Computed values

K3 Nb1 O2 S1 Se1 (Cm, no. 8) / DFT-r2SCAN / hole mass (harmonic mean over directions) 1.849 m_e / shear modulus (Hill average) 8.62 GPa / Young's modulus (Hill average) 21.88 GPa / Poisson's ratio (Hill average) 0.270 / longitudinal speed of sound in a polycrystal 3.244 km/s / transverse speed of sound in a polycrystal 1.821 km/s
Al3 Ga1 In1 N7 Y2 (Cm, no. 8) / mBJ (remark: doubtful) / hole mass (harmonic mean over directions) 3.089 m_e
GeAs2 (germanium diarsenide) (Pbam, no. 55), atomically thin sheet, 1L / DFT (LDA) / hole mass (harmonic mean over directions) 0.704 m_e
Y2ScAg3S6 (P31m) / DFT-PBEsol / hole mass (harmonic mean over directions) 0.548 m_e / shear modulus (Hill average) 19.75 GPa / Young's modulus (Hill average) 54.44 GPa / highest zone-centre vibration of the computed cell 331.9 cm⁻¹ / energy of mixing from YAgS2 and ScAgS2 in the P3m1 structure 6.119 meV/atom / Poisson's ratio (Hill average) 0.378
Ca1 O4 Sb2 (C2/m, no. 12), atomically thin sheet, layer count 2 / r2SCAN+D3(BJ) / hole mass (harmonic mean over directions) 1.370 m_e
Bi2 Br1 I1 O2 (P4mm, no. 99), atomically thin sheet, 1L / DFT (LDA) / hole mass (harmonic mean over directions) 0.452 m_e
Bi1 Cs1 S1 Te1 (R3m, no. 160) / DFT-HSE06 (remark: doubtful) / hole mass (harmonic mean over directions) 0.656 m_e
MgCd2Hg2Se5 (I-4m2) / WC (remark: doubtful: the gap is so narrow that the bands may be inverted) / hole mass (harmonic mean over directions) 0.084 m_e
Ag2 Cl6 Te1 (R-3, no. 148), atomically thin sheet, layer count 2 / rev-vdW-DF2 / hole mass (harmonic mean over directions) 2.060 m_e
TeSeO4 (C2221) / DFT-PBEsol (remark: doubtful) / hole mass (harmonic mean over directions) 2.518 m_e
Ge1 Se1 Sn1 Te1 (R3m, no. 160) / DFT (LDA) (remark: doubtful: the gap is so narrow that the bands may be inverted) / hole mass (harmonic mean over directions) 0.215 m_e
Pb8 S5 Se3 (P2/m, no. 10) / WC (remark: doubtful: the gap is so narrow that the bands may be inverted) / hole mass (harmonic mean over directions) 0.116 m_e
Ca2 In1 La1 S3 Se1 (Pm, no. 6) / MS1 (remark: doubtful: the gap is so narrow that the bands may be inverted) / hole mass (harmonic mean over directions) 0.510 m_e
Cu1 La1 Mg1 P2 (P3m1, no. 156) / DFT-PBEsol / hole mass (harmonic mean over directions) 0.380 m_e
Cd2HfTiO6 (R3) / DFT-r2SCAN (remark: doubtful) / hole mass (harmonic mean over directions) 1.423 m_e
Mg2CdHgSe4 (Cm) / r2SCAN+rVV10+SOC / hole mass (harmonic mean over directions) 0.330 m_e
Fr4 Mg2 S1 Se3 (Cm, no. 8) / DFT-r2SCAN / hole mass (harmonic mean over directions) 1.452 m_e / energy of mixing from Fr2MgS2 and Fr2MgSe2 in the Ibam structure 1.099 meV/atom
zircon scandium vanadate / TASK / hole mass (harmonic mean over directions) 3.240 m_e
Cs2 Ni3 Te4 (Fmmm, no. 69) / TM (remark: doubtful) / hole mass (harmonic mean over directions) 0.796 m_e
Cd1 Hg1 Mg1 S4 Zn1 (I-4, no. 82) / DFT-HSE06 / hole mass (harmonic mean over directions) 0.426 m_e / energy of mixing from MgCdHg2S4 and MgCdZn2S4 in the I-42m structure -3.079 meV/atom
CaMoO4 (calcium molybdate) (P2/c, no. 13) / DFT-r2SCAN (remark: doubtful) / hole mass (harmonic mean over directions) 1.980 m_e
Al5 N1 P4 (Imm2, no. 44) / DFT-r2SCAN / hole mass (harmonic mean over directions) 0.438 m_e
Ba2GeO2S2 (P21/m) / DFT-r2SCAN (remark: doubtful) / hole mass (harmonic mean over directions) 1.101 m_e
Sn2PtS5Se (Cm) / vdW-DF-C09 / hole mass (harmonic mean over directions) 0.627 m_e